DFT results

Task: estimate the r2SCAN result for Sn_In (site 6 of 6) in In6IrSSe2 (space group P1) (5.56% Sn substitution) (remark: doubtful: the average over energy may be far from the value at the Fermi level itself, and can even change the other way).
Answer: near-Fermi-level density of states (DOS, window half-width ≈ 0.4 eV) 0.145 states/eV per atom

Task: estimate the r2SCAN result for the (010) surface plane of Au2PdSb2Sn2 (space group C2/m) (thickness t = 10.6 Å).
Answer: work function 4.57 eV